Computed values

| Crystal | Case | Theory | Remark | Longest C-O bond length within the adsorbate [Å] | Mo-N bond length within the adsorbate [Å] | N-O bond length within the adsorbate [Å] |
|---|---|---|---|---|---|---|
| MoCp(CO)2(NO) adsorbed on Mo(110) precovered with 11.4 H per nm² | 1.75 nm² cell | rev-vdW-DF2 | an adsorbed state may be short-lived | 1.35 | 2.00 | 1.46 |